Calculated properties

Pb2Pt5O12 (R-3) / r2SCAN+rVV10 / theoretical density 9.18 g cm⁻³ / cohesive energy 4.48 eV per atom
RbFeCl4 (Cmcm) / r2SCAN+U / theoretical density 2.79 g cm⁻³